Calculated properties

Ta3V2C5 [C2/m], (100) surface, 4.4 Å film | r2SCAN | electronic DOS in a window of about ±0.2 eV centered on the Fermi energy 0.484 states/eV per atom
RhPdAs, (10-10) film, about 11 Å thick (on the ordered crystal's own axes), with Cu for the outermost Pd | HSE06 | electronic DOS in a window of about ±0.2 eV centered on the Fermi energy 0.258 states/eV per atom
tetragonal ZnNi<sub>2</sub>Y<sub>3</sub> [P4/mmm], (101) surface plane, 12.9 Å film | r2SCAN | electronic DOS in a window of about ±0.2 eV centered on the Fermi energy 0.678 states/eV per atom
cubic GaCuNiRh [F-43m], (110) surface plane, 10.2 Å film | PBEsol | electronic DOS in a window of about ±0.2 eV centered on the Fermi energy 0.670 states/eV per atom
tetragonal PtCo<sub>2</sub>W [I-4m2], (100) surface plane, 9.1 Å film | LDA | electronic DOS in a window of about ±0.2 eV centered on the Fermi energy 1.363 states/eV per atom | spin polarisation near the Fermi level -35.49 % | maximum site-projected spin moment 1.490 μB
tetragonal AlAgYLa [P4mm], (110) surface plane, 5.0 Å film | rev-vdW-DF2 | electronic DOS in a window of about ±0.2 eV centered on the Fermi energy 1.251 states/eV per atom
Mn2NiAl3 [P4/mmm], (101) surface, 8.0 Å film | HSE06 | electronic DOS in a window of about ±0.2 eV centered on the Fermi energy 0.307 states/eV per atom | spin polarisation near the Fermi level 6.23 % | maximum site-projected spin moment 4.196 μB
hexagonal SnNi [P6/mmm], (10-11) surface plane, 8.3 Å film | HSE06 | electronic DOS in a window of about ±0.2 eV centered on the Fermi energy 0.488 states/eV per atom
tetragonal MoNb<sub>5</sub>Ti<sub>2</sub> [I4/mmm], (100) surface plane, 4.6 Å film | r²SCAN+D3(BJ)-ATM | electronic DOS in a window of about ±0.2 eV centered on the Fermi energy 1.336 states/eV per atom
TiVAl2 [I4/mmm] | PBEsol | electronic DOS in a window of about ±0.2 eV centered on the Fermi energy 0.707 states/eV per atom | Fermi velocity averaged over the Fermi surface 3.353 10⁵ m/s | shear modulus (VRH average) 65.06 GPa | E<sub>VRH</sub> 168.4 GPa | C<sub>11</sub> 167.4 GPa | C<sub>12</sub> 136.7 GPa
monoclinic MoTaS<sub>2</sub>Se<sub>2</sub> [P2/m], 2D form, 2 layers | LDA | electronic DOS in a window of about ±0.2 eV centered on the Fermi energy 0.554 states/eV per atom
tetragonal Mo<sub>3</sub>NbTa<sub>2</sub> [P4/mmm], (110) surface plane, 9.0 Å film | HSE06 | electronic DOS in a window of about ±0.2 eV centered on the Fermi energy 0.661 states/eV per atom
BaCuAlSi2 [I-4m2], (100) surface, 8.7 Å film | LDA | electronic DOS in a window of about ±0.2 eV centered on the Fermi energy 0.337 states/eV per atom
tetragonal Sc<sub>4</sub>Y [I4/mmm], (110) surface plane, 4.7 Å film | rMS-RPBEl | electronic DOS in a window of about ±0.2 eV centered on the Fermi energy 3.000 states/eV per atom
cubic ZnNiHfMg [F-43m] | LDA | electronic DOS in a window of about ±0.2 eV centered on the Fermi energy 0.554 states/eV per atom | Fermi velocity averaged over the Fermi surface 4.021 10⁵ m/s
tetragonal Ga<sub>10</sub>NiLa<sub>2</sub> [I4/mmm], (101) surface plane, 12.7 Å film | r2SCAN | electronic DOS in a window of about ±0.2 eV centered on the Fermi energy 0.287 states/eV per atom
tetragonal NiPtFeMo [I-4m2], (100) surface plane, 7.2 Å film | r2SCAN (remark: doubtful) | electronic DOS in a window of about ±0.2 eV centered on the Fermi energy 0.807 states/eV per atom | spin polarisation near the Fermi level -7.06 % | maximum site-projected spin moment 3.215 μB
rhombohedral Ti<sub>2</sub>PSe<sub>2</sub> [R-3m], 2D form, 2 layers | HISS | electronic DOS in a window of about ±0.2 eV centered on the Fermi energy 0.319 states/eV per atom
tetragonal VSiTe [P4/nmm], 2D form, 1 layer | LDA | electronic DOS in a window of about ±0.2 eV centered on the Fermi energy 0.652 states/eV per atom
trigonal Pd<sub>2</sub>IrMg<sub>6</sub> [P-3m1] | SCAN+rVV10 | electronic DOS in a window of about ±0.2 eV centered on the Fermi energy 0.326 states/eV per atom
orthorhombic Al<sub>5</sub>Co<sub>6</sub>Ge [Cmmm], (010) surface plane, 12.0 Å film | PBEsol | electronic DOS in a window of about ±0.2 eV centered on the Fermi energy 0.528 states/eV per atom | maximum site-projected spin moment 0.000 μB
Zr4Sb2AsP [P-3m1], (11-20) surface, 9.6 Å film | r2SCAN | electronic DOS in a window of about ±0.2 eV centered on the Fermi energy 0.446 states/eV per atom
rhombohedral RuTi<sub>4</sub> [R-3m], (11-20) surface plane, 8.8 Å film | r²SCAN+SOC | electronic DOS in a window of about ±0.2 eV centered on the Fermi energy 1.163 states/eV per atom
tetragonal CuFe<sub>2</sub>Zr<sub>3</sub> [P4/mmm], (110) surface plane, 8.8 Å film | r²SCAN+rVV10 | electronic DOS in a window of about ±0.2 eV centered on the Fermi energy 0.763 states/eV per atom
monoclinic CuAuPd<sub>3</sub> [C2/c], (001) surface plane, 6.7 Å film | LDA (VWN) | electronic DOS in a window of about ±0.2 eV centered on the Fermi energy 1.373 states/eV per atom
tetragonal GaZn<sub>2</sub>CaSi [I-4m2], (100) surface plane, 8.0 Å film | PBEsol (remark: doubtful) | electronic DOS in a window of about ±0.2 eV centered on the Fermi energy 0.312 states/eV per atom
tetragonal NbTi<sub>8</sub> [I4/mmm], (001) surface plane, 6.0 Å film | r2SCAN | electronic DOS in a window of about ±0.2 eV centered on the Fermi energy 1.911 states/eV per atom
tetragonal Zn<sub>3</sub>Cu<sub>2</sub>Ag [P4/mmm], (110) surface plane, 4.0 Å film | r2SCAN (remark: doubtful) | electronic DOS in a window of about ±0.2 eV centered on the Fermi energy 0.372 states/eV per atom
tetragonal CuNi<sub>2</sub>Ti [P4/mmm], (110) surface plane, 10.7 Å film | HSE12 | electronic DOS in a window of about ±0.2 eV centered on the Fermi energy 0.279 states/eV per atom
tetragonal Ir<sub>3</sub>Ru [P4/mmm], (110) surface plane, 3.8 Å film | HISS | electronic DOS in a window of about ±0.2 eV centered on the Fermi energy 1.083 states/eV per atom
linzhiite (iron disilicide), (001) surface plane, 20.4 Å film | r²SCAN+rVV10 | electronic DOS in a window of about ±0.2 eV centered on the Fermi energy 0.372 states/eV per atom
Nb2WS4Se2 [Cm], sheet, 1 layer | r2SCAN | electronic DOS in a window of about ±0.2 eV centered on the Fermi energy 0.639 states/eV per atom